[r2SCAN meta-GGA] Ru3Rh (Pmmn, No. 59): L* value = 88, colour parameter a* = -2, CIE b* = 0.00, CIE 1976 a,b chroma = 2
[r2SCAN meta-GGA] LiYbCu2P2 (P-3m1, No. 164): bulk modulus B_0 = 92 GPa
[r2SCAN+U] Ac2ScVO6 (P21/c): mean net atomic charge of Sc from Bader analysis = 2.05 e, mean net atomic charge of Ac from Bader analysis = 2.26 e, mean net atomic charge of V from Bader analysis = 1.94 e, mean net atomic charge of O from Bader analysis = -1.42 e
[r2SCAN+rVV10] Sr2Pd4AuBi3 (P-4m2, No. 115): L* value = 77, colour parameter a* = 0.00, CIE b* = 11, CIE 1976 a,b chroma = 11